Calculated properties

We ran r2SCAN+rVV10 on the reaction C3H7Cl2OSi* + H2 → C3H8Cl2OSi + H* at a full inhibitor layer of trichloro(propyl)silane (bound by Si(nPr)Cl3 + H* → SiC3H7Cl2* + HCl; 2.7 per nm²) on a-Al<sub>2</sub>O<sub>3</sub> slab with 7.2 surface OH per nm² (cell footprint 1.11 nm²) (remark: one patch of a glass that a learned potential made; the slab has a lower form) and found that its d(H–Al) of the new bond in the product is 1.62 Å. When Ga-doped wurtzite Al<sub>0.75</sub>Sc<sub>0.25</sub>N with Ga on 8.33% of cation sites ((0001)-oriented film at -1% biaxial strain, single Al<sub>32</sub>Sc<sub>12</sub>Ga<sub>4</sub>N<sub>48</sub> special quasirandom structure, monodomain) is calculated with PBEsol (remark: not checked against measurements), the piezoelectric modulus e<sub>33</sub> is 1.89 C/m2, the piezoelectric modulus e<sub>31</sub> is -0.74 C/m2, the piezoelectric modulus e<sub>15</sub> is -0.36 C/m2 and the clamped-film piezoelectric coefficient e<sub>31</sub>,f is -1.68 C/m2. We ran r²SCAN on a Cu<sub>Ga</sub> center in beta-gallium sesquioxide in C2/m (Ga site, CN = 6 (O), d<sub>avg</sub> = 2.00 Å, M = 2 μB (q = 0), 1 μB (q = -1)) (remark: this method missed its lab check) and found that its ε(-/0) − E<sub>v</sub> is 1.80 eV and its E<sub>c</sub> − ε(-/0) is 1.22 eV. When (Sc, V) co-doped monoclinic ZrO<sub>2</sub> (P21/c) with 6.25% Sc and 6.25% V on the cation sites (stress-free, Zr<sub>28</sub>Sc<sub>2</sub>V<sub>2</sub>O<sub>64</sub> SQS supercell, one configuration) is calculated with PBEsol (remark: not checked against measurements), the pseudocubic lattice parameter, shortest axis is 5.098 Å, the intermediate-length cell edge in the pseudocubic setting is 5.174 Å and the max(a<sub>pc</sub>, b<sub>pc</sub>, c<sub>pc</sub>) is 5.312 Å. We ran PBE0-D3(BJ) on the gas-phase reaction Ir(MeCp)(cod) → Ir(MeCp) + cod (cod: 1,5-cyclooctadiene) (remark: not checked against measurements) and found that its ΔH<sub>rxn</sub> at 298 K is 502.6 kJ/mol and its reaction entropy change, ΔS<sub>r</sub>, at 298 K and 1 bar is 230 J/(mol K). When the 12 Ga atoms in amorphous mixed oxide of indium, gallium and zinc in the atomic proportions 1:1:4 (pristine, quenched model 4) is calculated with r²SCAN (remark: not checked against measurements; a learned potential made the glass), the mean initial-state 1s binding energy of the 12 Ga atoms bound to 4 O minus that of all Ga atoms is 0.00 eV. When an inhibitor layer of acetic acid (bound by AcOH → C2H3O2* + ½ H2) on bare W(110) (1.48 nm² cell, 0.7 molecules per nm²) is calculated with r2SCAN+rVV10, the work function is 4.37 eV. We ran rev-vdW-DF2 on SiH<sub>3</sub>Cl* → SiH<sub>2</sub>Cl* + H* on Co/Si-terminated CoSi<sub>2</sub>(110) (remark: it probably has a faster way to split; the saddle is mainly another motion than the bond's breaking) and found that its stretched Si-H bond length in the TS geometry (bond breaking) is 1.51 Å, its absolute value of the transition-state imaginary frequency, frozen slab is 18 cm-1, its net atomic Bader charges summed over the adsorbate in the transition state is 0.00 e and its zero-point energy correction to the forward activation energy is -0.01 eV. When CN(ads) on HfN(100), mixed Hf–N termination (1.03 nm² of surface per periodic cell) is calculated with r2SCAN+rVV10//rev-vdW-DF2 (remark: not checked against measurements; lies above a mixture of thinner and denser layers in rev-vdW-DF2), the adlayer formation energy per adsorbate at 9.7 nm⁻², from CH<sub>4</sub>(g), NH<sub>3</sub>(g) and H<sub>2</sub>(g) is 2.51 eV. We ran B2GP-PLYP-D3(BJ)//ωB97X-D3(BJ) on gaseous WO2I2 (name: diiododioxotungsten) (remark: not checked against measurements; probably a little low, as the bonds to iodine come out too short) and found that its VEA is 1.72 eV and its vertical photodetachment energy of the anion is 2.52 eV. We ran PBEsol on a single tungsten adatom at the B-type step edge, with its triangular microfacet, on platinum (111) (remark: the same calculation in r2SCAN+rVV10 missed its lab check on metal adatoms; the adatom is metastable, as it's lower once it enters or rearranges the surface) and found that its E<sub>ad</sub> at the lower side of the step edge (isolated-atom reference, negative = stable) is -8.354 eV. When the aqueous cleavage of the Si-O bond of Si(OH)2-O in the ring Si(OH)2O(SiH2O) (a cluster model of strained SiO2) by HF with H3O⁺ (3 extra explicit H2O, [preassociated etchant] = 1 M, associative mechanism) is calculated with ωB97M-V/C-PCM//B3LYP-D4 (remark: this method missed its lab check), the G(reactant complex) − G(separated reactants) at 25 °C is 30.0 kJ/mol, the relative Gibbs free energy of TS1 (Si-F bond forming and 2 H transfers, 25 °C, separated reactants set to zero) is 38.5 kJ/mol, the G(adduct intermediate) − G(separated reactants) at 25 °C is -7.1 kJ/mol and the ΔG of the product complex vs. separated reactants (25 °C) is -101.1 kJ/mol.